Calculated properties

Compound & Symmetry & Case & Functional & Remark & Result \\
\hline
NbB$_2$ & P6/mmm & Pt$_{\mathrm{Nb}}$ & DFT-r2SCAN & - & partial charge on platinum from Bader analysis -0.40 e; μ(Pt) 0 Bohr magnetons; Ω$_{rel}$ 3.9 Å3; minimum Pt-B distance 2.18 angstrom; minimum Pt-Nb distance 2.64 angstrom \\
an extra Pt atom in amorphous HfO2 & - & charge 0, mean over cells & DFT-r2SCAN & a learned potential made the glass & Bader charge of platinum (Pt) at the saddle point of the diffusion hop -0.06 e; N↑ − N↓ at the saddle point of migration 0.0 Bohr magnetons; d$_{min}$(Pt–X), X = any atom, migration saddle point 2.01 angstrom; transition-state strain energy of the glass matrix for migration 2.15 eV \\
clean Pt(111) surface & - & surface Pt atom (bonded to 9 Pt, and to F of the adsorbate; 0.1 Å above the adsorbate-free surface's top heavy atom; one of 2 alike) beside reacted XeF2 (split into Xe (on Pt) and 2 × F (on Pt)), coverage 0.94 per nm² & r²SCAN on r²SCAN+rVV10 geometries & other products may be lower & ground-state Bader charge of Pt 0.30 e; final-state partial charge on Pt from Bader analysis, including the charge of the core hole 0.28 e \\
Mo$_2$N & I4$_1$/amd & Pt$_{\mathrm{i}}$ & DFT-r2SCAN & - & partial charge on platinum from Bader analysis -0.97 e; μ(Pt) 0 Bohr magnetons; Ω$_{rel}$ 21.9 Å3; minimum Pt-Mo distance 2.37 angstrom; minimum Pt-N distance 2.83 angstrom \\
ZrC & Fm$\bar{3}$m & vacancy-mediated Pt diffusion, on Zr's site, paired with a vacancy of Zr & DFT-r2SCAN & - & Bader atomic charge of platinum in the transition-state configuration -0.08 e; magnetic moment of Pt at the transition state 0 Bohr magnetons; relaxation volume at the saddle point 0.9 Å3; minimum Pt-C distance at the transition state 2.19 angstrom \\
platinum interstitial in amorphous Pd$_{80}$Si$_{20}$ & - & relaxed from the largest voids, mean over sites & DFT-r2SCAN & a learned potential made the glass & Q$_B$(Pt), relaxed site -0.73 e; Bader atomic volume of Pt in the relaxed resting position 18.4 Å3; magnetic moment on Pt at its relaxed site 0 Bohr magnetons; nearest-neighbor distance of Pt in the relaxed structure 2.35 angstrom \\
platinum interstitial in amorphous Si$_2$N$_2$O & - & charge +2, mean over cells' lowest sites & DFT-r2SCAN & a learned potential made the glass; the guest binds to a flaw of the glass in some cells & Bader partial charge of platinum 0.64 e; net magnetic moment (spin) 0.0 Bohr magnetons \\
W$_2$C & P$\bar{3}$1m & Pt hopping between interstitial positions & DFT-r2SCAN & - & net atomic charge of Pt from Bader analysis, lowest-energy state -0.56 e; μ(Pt) in the lowest-energy state 0 Bohr magnetons; defect-induced volume change upon relaxation, lowest-energy state 15.8 Å3; minimum Pt-C distance in the ground state 2.16 angstrom; minimum Pt-W distance in the ground state 2.53 angstrom \\
an extra Pt atom in hydrogenated amorphous silicon nitride (SiN:H) with 20% H & - & charge 0, mean over cells' lowest sites & DFT-r2SCAN & the glass is a bond-switching model & Bader partial charge of platinum -0.83 e; net magnetic moment (spin) 0.0 Bohr magnetons \\
Mo$_3$Si & Pm$\bar{3}$n & Pt hopping between interstitial positions & DFT-r2SCAN & - & net atomic charge of Pt from Bader analysis, lowest-energy state -2.15 e; μ(Pt) in the lowest-energy state 0 Bohr magnetons; defect-induced volume change upon relaxation, lowest-energy state 25.1 Å3; minimum Pt-Si distance in the ground state 2.14 angstrom; minimum Pt-Mo distance in the ground state 2.50 angstrom \\
HfC & Fm$\bar{3}$m & vacancy-mediated Pt diffusion, on Hf's site, paired with a vacancy of Hf & DFT-r2SCAN & - & net atomic charge of Pt from Bader analysis, lowest-energy state -0.35 e; μ(Pt) in the lowest-energy state 0 Bohr magnetons; defect-induced volume change upon relaxation, lowest-energy state -6.7 Å3; minimum Pt-C distance in the ground state 2.24 angstrom \\